Calculated properties

low-density amorphous structure of InGaZnO₄ at 5.53 grams per cubic centimetre, O atom (bonded to 1 In, 2 Ga and 1 Zn; 3.44 Å from the defect) at interstitial H (charge -1; as a hydroxyl; nearest metals In at 2.5 Å, Ga at 2.6 Å, In at 2.8 Å, In at 2.8 Å and Zn at 2.9 Å) | r²SCAN (remark: not checked against measurements; a learned potential made the glass; it may ionize in a larger cell; metals trap two of the electrons, and in HSE06 such forms are almost never as stable as charge +1; without the cell's charged background, about 0.2 eV higher per unit of positive charge; with the core hole its sign may differ) | initial-state O 1s core-level binding energy shift relative to the O average in the defect-free film 0.28 eV | initial-state ΔBE(O 1s) vs. the same atom without the defect 0.08 eV